Calculated properties

amorphous HfO2 with 6.7 F per nm², surface O atom (bonded to O and 3 Hf; 3.6 Å below the adsorbate-free surface's top heavy atom; one of 2 alike) beside reacted XeF2 (split into Xe (with no bond to the surface) and 2 × F (on Hf)), coverage 0.84 per nm² | r²SCAN on r²SCAN+rVV10 geometries (remark: one small patch, and a learned potential made the glass; the surface is metastable, as it has a lower form; other products may be lower) | ground-state QTAIM charge of O: -0.66 e | max–min spread in initial-state O 1s chemical shifts among like atoms: 0.27 eV
GaN(0001), with OH on three in four of the top Ga atoms and H2O on the rest, surface O atom (bonded to Ga, and to Si of the adsorbate; level with the adsorbate-free surface's top heavy atom) beside the adsorbed product of the step O-H* + SiH3(NiPr2) → O-SiH3* + HNiPr2, coverage 0.95 per nm² | r²SCAN on r²SCAN+rVV10 geometries (remark: the slab has an unscreened polarization field; the surface is metastable, as it has a lower form; the product may have lower forms) | ground-state QTAIM charge of O: -1.51 e | q_Bader(O) with the core hole (hole charge included): -0.87 e